DFT results

Task: estimate the r2SCAN meta-GGA result for Au2GaBi in R-3m.
Answer: reflectance at a wavelength of 450 nm 72 %, reflectance at a wavelength of 550 nm 72 %, reflectance at a wavelength of 633 nm 79 % and reflectance at a wavelength of 650 nm 79 %

Task: estimate the r²SCAN+U result for CuNi3O6 in Cmmm, #65.
Answer: reflectance at a wavelength of 450 nm 37 %, reflectance at a wavelength of 550 nm 38 %, reflectance at a wavelength of 633 nm 39 % and reflectance at a wavelength of 650 nm 39 %